Crystal  Space group  Case  Functional  Calculated band gap [eV]
ordered WS1.75Te0.25  P3m1  ε_[11-20] = -1.5%, uniaxial  PBE+D3(BJ)  0.44
CsRbSn2Cl6  P4/mmm  -  DFT (PBEsol)  0.53